DFT results

[transition-state theory on RPBE with PBEsol's prefactor] isolated Fe adatom on Rh(111) at an A step (square microfacet) (remark: the same calculation in r2SCAN+rVV10 missed its lab check on barriers): single-path rate of terrace migration by hopping at 25 °C = 2.2e+09 s⁻¹, single-path rate of terrace migration by hopping at 100 °C = 9.3e+09 s⁻¹, single-path rate of terrace migration by hopping at 250 °C = 4.8e+10 s⁻¹, single-path rate of terrace migration by hopping at 400 °C = 1.2e+11 s⁻¹